Simulation summary

boron monoselenide, 2D slab, bilayer, 180° twist, Se on top of B by N12-SX => theoretical smallest direct gap 4.041 eV
germanium monophosphide, 2D slab, bilayer, 180° twist, P on top of Ge by HISS => theoretical smallest direct gap 2.848 eV
PbZnSeTe, sheet, two layers, turned 180°, Se over Te by GLLB-SC => theoretical smallest direct gap 1.707 eV